First-principles data

TiAl2 (No. 65); r2SCAN; density of states within about 0.2 eV of the Fermi energy 0.404 states/eV per atom
ordered W0.5Mo2.5Al (No. 115); HSEsol; density of states within about 0.2 eV of the Fermi energy 0.361 states/eV per atom
TiSnS2Se2 (No. 12); r2SCAN+rVV10; density of states within about 0.2 eV of the Fermi energy 0.183 states/eV per atom
FeCoPd6 (No. 123), at 5 GPa; r2SCAN; density of states within about 0.2 eV of the Fermi energy 0.717 states/eV per atom; spin polarization near E_F -51.31 %; max. atomic spin moment m_s 3.463 μ_B
Nb6MnMg (Pm-3), on the lattice of Nb6MnAl; r2SCAN (remark: doubtful); density of states within about 0.2 eV of the Fermi energy 0.584 states/eV per atom
Ta2Cu3 (No. 139); PBEsol; density of states within about 0.2 eV of the Fermi energy 0.811 states/eV per atom
Hf6SnBi2 (No. 189); LDA; density of states within about 0.2 eV of the Fermi energy 0.445 states/eV per atom
LaAuCu4 (No. 216); MGGAC; density of states within about 0.2 eV of the Fermi energy 0.457 states/eV per atom
TcCuF6 (No. 148); r2SCAN (remark: doubtful: the average over energy may be far from the value at the Fermi level itself, and can even change the other way); density of states within about 0.2 eV of the Fermi energy 1.490 states/eV per atom
HfZrTaTe6 (No. 156); HSE06+D3(BJ); density of states within about 0.2 eV of the Fermi energy 0.276 states/eV per atom
ZrVS3Se (No. 6), +1.5% uniaxial strain along [010]; MS-B86bl; density of states within about 0.2 eV of the Fermi energy 0.296 states/eV per atom; spin polarization near E_F 77.70 %; max. atomic spin moment m_s 1.299 μ_B
ZrWS3Se (No. 6), +4.5% uniaxial strain along [001], other dimensions held; r2SCAN+rVV10; density of states within about 0.2 eV of the Fermi energy 0.630 states/eV per atom; E(ε) − E(0) 18.67 meV per atom; tension-positive uniaxial stress 6.152 GPa